First-principles data

Q: What does TASK give for the (100) surface of KCaAs (P4/nmm) (10.1 Å film)?
A: The electron affinity (EA) is 0.39 eV.

Q: What does GGA-PBEsol give for MgHgSi2As4 (Ama2)?
A: The cell length a is 8.249 angstrom, the unit cell dimension b is 8.306 angstrom, the cell length c is 11.16 angstrom, the calculated density is 5.045 g/cm3, the average nearest-neighbor distance ⟨d_NN⟩ is 2.398 angstrom and the mean nearest-neighbour (NN) distance of mercury for a coordination number of 4 is 2.650 angstrom.

Q: What does GGA-PBEsol give for CsRb3Na2As2 (P3m1)?
A: The E_f is -0.33 eV/atom.

Task: estimate the LDA result for a neutral B vacancy defect in MgB2C2 (Pnnm) (60 atoms per supercell).
Answer: calculated HOMO-LUMO gap 0.000 eV

Task: estimate the r²SCAN result for a neutral Cu vacancy (4-fold site) in CsCuBr3 (I4/mmm) (30-atom cell).
Answer: total magnetic moment per cell 1.05 μ_B and max. atomic spin moment m_s 0.440 μ_B

Q: What does LDA give for a neutral I antisite on the In site in K2NaInI4 (P2/m) (32 atoms per supercell)?
A: The calculated largest gap near E_F is 1.653 eV and the calculated HOMO-LUMO gap is 1.114 eV.

Q: What does r²SCAN give for a neutral Ru antisite on the Mg site in MgRuIrSn (F-43m) (32-atom cell, chemical potentials of the pure elements)?
A: The energy of formation is 2.12 eV.

Q: What does HSE give for the (11-20) surface of AuAg4In (P3m1) (8.9 Å film)?
A: The calculated E_gap is 0.00 eV.